Computed values

According to PET-OMat-S+D3(BJ) (machine-learned potential), B$_2$Al$_3$As$_4$Sb [Cm, #8] (remark: without LO-TO splitting) has a top zone-centre optical mode of 666 1/cm.